Simulation summary

DFT (PBE) run on W₆PtPd in P4/mmm finished: enthalpy of formation = 0.10 eV atom⁻¹